First-principles data

A two-dimensional (2D) nanosheet of iron oxychloride was studied in LDA (remark: not the ground state), where its mean density of states in a window of roughly ±0.2 eV centred on E<sub>F</sub> equals 1.399 states/eV per atom, its spin polarization P close to the Fermi level equals -38.27 % and its maximum site-projected spin moment equals 3.399 μ_B.